Simulation summary

When In4Se5S (I-4m2) is calculated with r2SCAN+rVV10, the density is 5.55 g/cm³, the energy above competing phases is 17 meV/atom and the cohesive energy is 3.39 eV/atom.
When trigonal In3Zr8Mg2Na2N4 (P3m1, trigonal) is calculated with PBEsol, the density is 5.67 g/cm³, the energy above competing phases is 27 meV/atom and the states at Fermi level is 0.45 per eV per atom.
We ran r2SCAN+U on monoclinic Sr9Ti6O22 (P2/m, monoclinic) and found that its density is 4.67 g/cm³.
We ran r2SCAN on trigonal ZnGeWO6 (P312, trigonal) and found that its density is 7.72 g/cm³ and its cohesive energy is 5.29 eV/atom.